{"formula": "polar HfO2 (Pca2_1, No. 29) with 12.5% overall cation-site Y occupancy built up by successively filling adjacent cation layers parallel to the bc plane and 3.12% of the O positions left empty to compensate", "case": "cell and ions relaxed to zero stress, Hf28Y4O62 cell, single-domain state, 1 along the long axis, 3 along P measured from the fluorite phase", "xc": "HSE06 hybrid DFT", "remark": "not checked against measurements", "piezoelectric tensor component e33 [C m⁻²]": -0.90, "piezoelectric tensor component e31 [C m⁻²]": -0.75, "piezoelectric tensor component e32 [C m⁻²]": -1.13, "piezoelectric tensor component e15 [C m⁻²]": -0.06, "piezoelectric tensor component e24 [C m⁻²]": 0.68}
{"formula": "non-crystalline In–Ga–Zn oxide with [In]:[Ga]:[Zn] = 4:2:3", "case": "Zn atom (neighbours O at 1.94, 1.96, 1.97 and 1.99 Å; nearest metal In at 3.07 Å; 2.01 Å from the defect) at an O vacancy (charge +2; the missing O was bonded to 1 Ga and 2 Zn; nearest metals Zn at 2.0 Å, Ga at 2.1 Å, Zn at 2.3 Å, In at 3.5 Å and Ga at 3.6 Å)", "xc": "HSE06 ΔSCF on r2SCAN geometries", "remark": "not checked against measurements; a learned potential made the glass; without the cell's charged background, about 0.2 eV higher per unit of positive charge", "Zn 2p core-level shift (CLS) from the mean Zn binding energy in the pristine film [eV]": 0.17}
{"formula": "a-Al2O3 with a surface OH coverage of 7.2 per nm²", "case": "reaction O-H* + MoOCl4 → O-MoOCl3* + HCl at a full inhibitor layer of aniline (bound by aniline + OH* → C6H6N* + H2O; 4.5 per nm²), surface cell area 1.11 nm², p = 10 Pa", "xc": "transition-state theory on HSE06-D3(BJ)//r2SCAN+rVV10", "remark": "not checked against measurements; from a constrained structure, not a true saddle; its electronic state is in doubt; one patch of a glass that a learned potential made; the adsorbed precursor is ionized, so this holds only at about one per cell; the slab has a lower form; with estimated vibrations", "log10 of the net turnover frequency in s⁻¹ at 250 °C, neglecting competing reactions": -21.9, "log10 of the net turnover frequency in s⁻¹ at 400 °C, neglecting competing reactions": -17.1, "log10 of the net turnover frequency in s⁻¹ at 550 °C, neglecting competing reactions": -14.1}
{"formula": "H interstitial in amorphous In-Ga-Zn-O (In:Ga:Zn = 2:1:1)", "case": "N = 171 atoms, sample 8, EF − E_CBM = 0, with respect to ½H2", "xc": "DD-PBE0", "remark": "a learned potential made the glass; not checked against measurements; includes a lasting rearrangement of the glass", "formation energy E_f at the most favorable site for OH with two neighboring trapped electrons at charge -1 [eV]": -0.47}
{"formula": "CF3I adsorbed on bare Cu(111)", "case": "coverage 1.14 per nm², intact", "xc": "r2SCAN+rVV10", "Bader charge on the adsorbate (net, positive for electron loss) [e]": -0.09, "ΔΦ_ads [eV]": -0.34}
{"formula": "aqueous cleavage of the Si-O bond of Si(CH2SiH3)(OH)2-OSiH3 (a cluster model of a low-k film or a silane's monolayer) by H3PO4", "case": "extra explicit waters: 3, etchant: 1 M, mechanism: associative", "xc": "LC-ωPBE-D3(BJ)/SMD//B3LYP-D4", "remark": "this method missed its lab check", "relative Gibbs energy of the pre-reactive complex (25 °C, separated reactants as zero) [kJ mol⁻¹]": 16.0, "Gibbs energy of activation Δ‡G for TS1 measured from the isolated reactants (formation of the Si-O bond, 25 °C) [kJ mol⁻¹]": 65.1, "G_rel of the 1st intermediate (adduct, T = 25 °C, referenced to separated reactants) [kJ mol⁻¹]": 60.4, "G_rel of the 2nd TS (H transfer, 25 °C, reference: reactants at infinite separation) [kJ mol⁻¹]": 63.6, "Gibbs free energy change from the separated reactants to the second intermediate, an adduct, at 25 °C [kJ mol⁻¹]": 64.7, "free-energy change from the separated reactants to the third transition state at 25 °C (breaking of the Si-O bond and transfer of 2 H) [kJ mol⁻¹]": 82.5}
{"formula": "rocksalt-structured Al0.67Sc0.33N with 2.08% of its cation sites taken by Mg and 2.08% by Hf", "case": "zero stress, one Al30Sc16HfMgN48 special quasirandom structure (SQS)", "xc": "r2SCAN meta-GGA", "remark": "not checked against measurements", "a-axis lattice constant [Å]": 4.237}
{"formula": "the gas-phase dissociative electron attachment e⁻ + GeH2(PH3) → GeH2⁻ + PH3", "xc": "r2SCAN-D4//ωB97X-D3(BJ)", "remark": "not checked against measurements", "thermochemical reaction threshold ΔE(0 K) [eV]": -0.26}
{"formula": "loss of one H atom from adsorbed CH4 to the surface, forming CH3* and H*, on Si-terminated CoSi2(111)", "xc": "harmonic transition-state theory on RPBE//rev-vdW-DF2", "remark": "the barrier may be too low, as DFT didn't follow the whole path", "200 °C forward rate constant, log10(k/s⁻¹)": -6.2, "300 °C forward rate constant, log10(k/s⁻¹)": -3.5, "400 °C forward rate constant, log10(k/s⁻¹)": -1.6, "log10 kb (s⁻¹ per site, unit coverages) at 300 °C": 0.5, "log10 of the reactive sticking coefficient at 300 °C": -16.1}
{"formula": "Hf0.5Zr0.5O2 with the monoclinic P21/c structure, Sc acceptors on 6.25% of the cation sublattice, O-site vacancies (1.56%) providing charge compensation", "case": "lattice-matched to the polar phase's (001) plane under +1% biaxial strain, own minimum-energy orientation, cation disorder from a single Hf15Zr15Sc2O63 SQS", "xc": "r2SCAN+rVV10", "mean Born dynamical charge of Sc [e]": 3.88, "mean Born dynamical charge of Hf [e]": 5.14, "mean Born dynamical charge of Zr [e]": 5.22, "mean Born dynamical charge of O [e]": -2.59}
{"formula": "gaseous Ir(OH)3⁺", "case": "doublet, cation of: trihydroxoiridium", "xc": "ωB97X-D3(BJ)", "Hirshfeld charge on Ir [e]": 0.79, "minimum Hirshfeld fragment charge q(OH) of one hydroxo ligand [e]": 0.06, "highest net Hirshfeld charge of any hydroxido ligand [e]": 0.08, "Hirshfeld spin population on the Ir atom": 0.85, "lowest net Hirshfeld spin on a coordinated OH group": 0.03, "maximum Hirshfeld spin population on a single hydroxo ligand": 0.10}
{"formula": "gaseous OsS⁺", "case": "sextet, cation of: osmium monosulfide", "xc": "ωB97M-V//ωB97X-D3(BJ)", "remark": "a ground state's spin is unsure", "electronic spin-state splitting E_quartet − E_sextet [eV]": 0.13}